DFT results

| crystal | symmetry | system | method | remark | electron affinity [eV] | experimental value |
|---|---|---|---|---|---|---|
| trigonal InGaAlAs3 (11-20) | P3m1 | 6.2-Å-thick slab | DFT-LDA | - | 4.80 | - |
| hexagonal indium monosulfide | P6_3/mmc | nanosheet, thickness of 4 layers | r2SCAN+D3(BJ) | - | 4.67 | - |
| monoclinic Sn2PtS2Se4 | Cm | nanosheet, thickness of 2 layers | PBE0@PBE | doubtful | 4.54 | - |
| cubic calcium chloride (111) | Fm-3m | 7.6-Å-thick slab | DFT-LDA | - | 2.50 | - |
| BeSnP2 | - | thin film exposing the (110) face, film thickness ~10 Å, plane indexed on the ordered lattice, As replacing the outermost P atoms | HSE06@PBE | - | 4.39 | - |
| diamond cubic silicon (110) | - | H-capped slab of thickness 9.6 Å | DFT-LDA | - | 3.86 | - |
| GaS | - | sheet | HSE06@PBE | - | 3.47 | - |
| rock-salt barium telluride (110) | - | 9.8-Å-thick slab | DFT (PBE) | - | 1.58 | BaTe (cubic, Fm-3m): electron affinity = 1.43 eV (298 K) |
| orthorhombic silica (100) | Pna2_1 | 5.1-Å-thick slab | DFT (r2SCAN) | - | 2.44 | SiO2 (amorphous): electron affinity = 0.9 eV (298 K) |
| BiSb3Se6 | - | nanosheet | DFT (PBEsol) | - | 4.95 | - |
| GaAlP2 | Pmn21 | (100) surface, 5.8 Å film | DFT (PBEsol) | - | 4.61 | - |
| wurtzite indium nitride (11-20) | - | 7.1-Å-thick slab | DFT (PBE) | - | 4.89 | InN (P63mc): electron affinity = 5.8 eV (approximate) |
| monoclinic germanium phosphide | C2/m | nanosheet, thickness of 2 layers | optB86b-vdW | - | 4.34 | - |
| InAlP2 | P3m1 | (11-20) surface, 18.0 Å film | DFT (r2SCAN) | - | 3.82 | - |
| monoclinic Cd4SSe3 (010) | Cm | 8.7-Å-thick slab | HSE06@PBE | - | 4.15 | - |
| alpha-Sn | Fd-3m | (001) surface, 10.0 Å film, hydrogen-capped | DFT (PBE) | - | 4.43 | - |